Formula & Space group & Case & Theory & Result \\
\hline
monoclinic AgMo3O10 & P2/c, #13 & - & r2SCAN+U & volume 14 Å³ per atom \\
Cs18Ti4O17 & P-1 & - & DFT-r2SCAN & shear modulus 9 GPa; Young's modulus 24 GPa \\
Cs2Mo3O10 & C2/c & - & DFT-r2SCAN & shear modulus 8 GPa; Young's modulus 22 GPa \\
rhombohedral Sc2AsSe & R-3m, #166 & - & DFT-r2SCAN & volume 21 Å³ per atom \\
MnFeCoSb & P21/m & - & DFT-r2SCAN & volume 15 Å³ per atom \\
tetragonal Th2CdZnAs2N2 & P4/nmm, #129 & - & r2SCAN+rVV10 & bulk modulus 84 GPa \\
triclinic SnSb32O47 & P1, #1 & - & r2SCANh & formation energy -1.3 eV per atom \\
monoclinic CoHf2Te2 & C2/m, #12 & (001) face & r2SCAN+rVV10 & surface energy 0.2 J/m² \\
monoclinic CdZn2Be2S5 & P21, #4 & - & r2SCAN+rVV10 & bulk modulus 83 GPa \\
Ta4GeC3 & P63/mmc & (10-12) surface & DFT-PBEsol & work function 3.9 eV \\
orthorhombic RaMgF4 & Cmcm, #63 & (100) face & r2SCAN+rVV10 & surface energy 0.7 J/m² \\
cubic CsK7 & Fm-3m, #225 & (111) face & DFT-r2SCAN & surface energy 0.1 J/m² \\